Simulation summary

Al at the Ir(111)/TiN(001) coincidence interface, preferred site, area per solute 1.02 nm², surface cell ratio 16:11, relative rotation 4.3°, residual TiN strain 3.6% / 0.3% by r2SCAN meta-GGA (remark: an idealized interface, with no sites tried inside the TiN) -> closest Al-Ir separation at the solute atom 2.63 angstrom, Q<sub>Bader</sub>(Al solute) 2.31 e, Voronoi volume V<sub>V</sub> of solute Al 13.9 Å³